First-principles data

triclinic CdGe$_{2}$O$_{5}$ (P$\bar{1}$) by DFT-PBEsol -> ΔH$_{f}$ -1.59 eV/atom
CuAl2-type AgIn$_{2}$ by vdW-DF-cx (remark: doubtful: it includes the strain energy of another functional's geometry) -> ΔH$_{f}$ -0.03 eV/atom